Simulation summary

Ag$_{2}$GaAlSe$_{4}$ (I-42m) was studied in DFT-PBEsol, where its theoretical smallest direct gap equals 0.202 eV.
LaYAg$_{2}$ (Amm2) was studied in GAM (remark: doubtful: it relaxed to a cell whose proportions differ from the given one's by over 8%), where its volume equals 28.5 Å³ per atom.
Within DFT-r2SCAN, Sr2Bi2O7 (Imma) (-2.4% uniaxial strain along [001]) is found to have a lowest optical phonon at the zone centre (negative if imaginary) of 50.82 cm⁻¹.
AgNiIn$_{3}$ (P3m1) was studied in DFT (LDA), where its formation energy equals -0.11 eV per atom.
TaNi2Al (Fm-3m) was studied in MACE-MPA-0 (machine-learned potential), where its formation energy equals -0.44 eV per atom.
Rb$_{4}$Au$_{4}$Se$_{2}$TeS (Imm2) was studied in r2SCAN+D3(BJ)-ATM+SOC, where its hole mass (harmonic mean over directions) equals 0.770 m_e and its energy of mixing from Rb2Au2SeTe and Rb2Au2SeS in the Amm2 structure equals 1.608 meV/atom.
Within MACE-MPA-0 (machine-learned potential), CsMgZn$_{3}$P$_{3}$ (Pmm2) is found to have a volume of 22.9 Å³ per atom.
Within rVV10, Y4O4I3Br (Cm) is found to have a formation energy of -3.02 eV per atom.
Within DFT-PBEsol, BaAl2O4 (P6322) (+1.8% shear strain between [1-100] and [0001]) is found to have an energy relative to the unstrained cell of 0.048 meV/atom and a shear stress of 0.164 GPa.
Within DFT-r2SCAN, ZrTiFe$_{2}$ (P4/mmm) is found to have a density of states within about 0.2 eV of the Fermi level of 0.250 states/eV per atom.
Within PET-OMat-S (machine-learned potential), Al3BP4 (P63mc) is found to have a volume of 18.4 Å³ per atom.
Within r2SCAN+D4, MgZn4 (I4/m) is found to have a density of states within about 0.2 eV of the Fermi level of 0.294 states/eV per atom.